## AlGa3N2P2 (space group No. 156), (0001)-plane biaxial strain: +2.4%
PBEsol results
strain perpendicular to the (0001) plane: -1.157 %

## Hf4ZrC5 (space group No. 166), (0001)-plane biaxial strain: -2%
PBE results
strain perpendicular to the (0001) plane: 1.080 %